Calculated properties

Formula, System, Theory, Remark, Result
gaseous Nb(iPr)F4, name: tetrafluoro(isopropyl)niobium, G0W0@ωB97X-D3(BJ)//ωB97X-D3(BJ), not checked against measurements, "vertical ionization energy from occupied level 1 (counted from the HOMO, degenerate levels as one) 10.4 eV; vertical ionization energy from occupied level 2 (counted from the HOMO, degenerate levels as one) 13.0 eV; vertical ionization energy from occupied level 3 (counted from the HOMO, degenerate levels as one) 14.2 eV; vertical ionization energy from occupied level 4 (counted from the HOMO, degenerate levels as one) 14.6 eV; vertical ionization energy from occupied level 5 (counted from the HOMO, degenerate levels as one) 14.7 eV; vertical ionization energy from occupied level 6 (counted from the HOMO, degenerate levels as one) 14.7 eV"
gaseous GaH2Cl, name: chlorodihydridogallium, G0W0@ωB97X-D3(BJ)//ωB97X-D3(BJ), -, "vertical ionization energy from occupied level 1 (counted from the HOMO, degenerate levels as one) 11.2 eV"